First-principles data

NaCl (table salt) (Cmmm, orthorhombic) by DFT (r2SCAN) → net magnetization 0.00 Bohr magnetons per atom